Simulation summary

According to DFT-r2SCAN, SnSi₇C₃Ge₅ [R3m] has a density of states within about 0.4 eV of the Fermi level of 0.087 states/eV per atom.
At the DFT-PBEsol level, intermetallic Ni₂Pd₄Cu₃Al₃ [P3m1] shows a density of states within about 0.4 eV of the Fermi level of 0.514 states/eV per atom.